A surface Ga atom (bonded to 3 N, and to Cl of the adsorbate; 0.2 Å below the adsorbate-free surface's top heavy atom; one of 3 alike) beside reacted Si2Cl6 (split into Cl4Si2 (on Ga and N) and 2 × Cl (on Ga)) on GaN(10-10) (clean surface) (adsorbed at an areal density of 1.01/nm²) was studied in r²SCAN on r²SCAN+rVV10 geometries (remark: other products may be lower), where its Bader charge of Ga (ground state) equals 1.56 e, its Bader charge of Ga (with the core hole, counting its charge) equals 1.85 e and its range of the initial-state Ga 2p3/2 shifts over the like atoms (highest less lowest) equals 0.70 eV.
Within r2SCAN, C on As's site next to interstitial Li in zinc-blende GaAs (space group F-43m) (charge 0) is found to have a Bader charge of Ga (mean over 3 atoms 5.5 Å from the defect's centre) of 0.68 e.